Calculated properties

Compound, Space group, Case, Method, Result
Fe3 Ge2 Mn3, P-6m2, -, DFT (r2SCAN), density 7.62 g/cm³; energy above competing phases 96 meV/atom; cohesive energy 3.96 eV/atom; states at Fermi level 0.57 per eV per atom
Ga1 Ir2 Sb1 Ta2(110) slab, I-42d, -, r²SCAN+rVV10, work function 4.51 eV
Ga2 N7 Zr7(001) slab, P4/nmm, -, DFT-LDA, surface energy 0.86 J/m²
ordered Ba1.5Sr0.5Si, P21/m, -, DFT (PBEsol), volume 35.3 Å³ per atom
Al2 Mg1 N4 Zr1, R-3m, "neutral N vacancy, N-rich regime", DFT (r2SCAN), defect formation energy 3.92 eV
Ca1 Pb1 S2, I41/amd, -, r²SCAN+rVV10, shear modulus 35 GPa; Young's modulus 89 GPa
La1 Pd5 Si2 Y1, P4/mmm, -, DFT (r2SCAN), shear modulus 50 GPa; Young's modulus 132 GPa
SrCaY2Sc4Si4S4, P21/m, -, DFT (r2SCAN), density 3.68 g/cm³; energy above competing phases 32 meV/atom; cohesive energy 5.27 eV/atom; states at Fermi level 0.36 per eV per atom
Al1 Ni1 Si1(01-12) slab, P3m1, spin-restricted, DFT (r2SCAN), surface energy 1.77 J/m²
Cs6 Ga4 Pt1 S10, P-1, -, DFT (r2SCAN), volume 31.9 Å³ per atom
Ga16Al15Si2As31, Cm, -, r²SCANh, calculated band gap 1.70 eV
Ca1 O4 Rb2 Sn1, Pbcn, -, r²SCAN+rVV10, density 5.20 g/cm³; energy above competing phases 11 meV/atom; cohesive energy 4.50 eV/atom